Calculated properties

With MS2, we obtain for TiAg2Al in Fm-3m (on the lattice of TiCu2Al) a density of states N(E) averaged over approximately E_F ± 0.2 eV of 0.452 states/eV per atom and a mean magnitude of the group velocity on the Fermi surface of 4.742 10⁵ m/s.

With DFT-PBEsol, we obtain for monoclinic Pd3ZrGe2Si2 in Pm an avg. 1NN shell distance (Pd site) of 2.581 Å.

Calculations on orthorhombic HoSCl in Pmmn with r²SCANh yield a magnetic moment of 1.33 Bohr magnetons per atom.

With DFT-PBEsol, we obtain for rhombohedral InTiF6 in R-3m an average distance from each atom to its closest neighbor of 1.956 Å and an avg. NN distance at the Ti site (6 neighbors) of 1.870 Å.

In experiments on Hf2Si (I4/mcm), the formation enthalpy is -190 kJ/mol (298 K). With DFT-HSE06, we obtain for tetragonal Hf2Si in I4/mcm a ΔH_f of -0.81 eV per atom.

With rMS-RPBEl, we obtain for Al3B4P5As2 in Imm2 a ΔH_f of -0.26 eV per atom.

Calculations on rhombohedral Al3Ga2BN6 in R3 with DFT-PBEsol yield a lattice constant a of 5.277 Å, a c lattice constant of 14.74 Å, a mass density of 4.418 g/cm³ and an average distance from each atom to its closest neighbor of 1.766 Å.

Calculations on monoclinic W5Ta in C2/m with vdW-DF3-opt2 yield a density of states N(E) averaged over approximately E_F ± 0.2 eV of 0.391 states/eV per atom.

Calculations on TiVMo2O6 in R3 with mBEEF yield a density of states N(E) averaged over approximately E_F ± 0.2 eV of 0.526 states/eV per atom.

With DFT-PBEsol, we obtain for tetragonal Fe2ThSi2 in I4/mmm (under uniaxial strain of -3.6% in the [100] direction) a lowest Γ-point phonon frequency excluding acoustic modes (imaginary reported as negative) of 136.8 cm^-1.

With r²SCAN+D3(BJ), we obtain for rhombohedral W2S3Se in R3m (biaxially strained by -1.2% in the (0001) plane) a lattice constant a of 3.162 Å, a c lattice constant of 75.88 Å, a mass density of 8.231 g/cm³, an average distance from each atom to its closest neighbor of 2.418 Å, a shortest Se–X distance (X in the first shell) of 2.510 Å and a longest Se–neighbour distance in the first coordination sphere of 2.511 Å.

Calculations on Pb2Sn2HgS5 in Cm (+1% biaxial strain in the (001) plane) with DFT-HSE06 yield a longest S–neighbour distance in the first coordination sphere of 3.193 Å and a relative change in the (001) interplanar spacing of -0.761 %.

Calculations on tetragonal TaTl2RbSe4 in I-42m with DFT-PBEsol yield a computed minimum vertical band gap of 2.147 eV.

With DD-r²SCANH, we obtain for C11H20As2O3 in P1 a computed band-gap energy of 6.01 eV.

With DFT-PBEsol, we obtain for CrVZrN3 in P3m1 an elastic stiffness constant C44 of 181.7 GPa, an isotropic Poisson ratio (VRH) of 0.259, a longitudinal acoustic velocity (polycrystalline average) of 8.433 km/s, an aggregate shear-wave velocity V_S of 4.809 km/s and a Θ_D (elastic) of 750.5 K.

Calculations on rhombohedral GaNi3Ca2 in R-3m with SevenNet-l3i5 (machine-learned potential) (remark: without LO-TO splitting) yield an ω_max(Γ) of 240 cm^-1.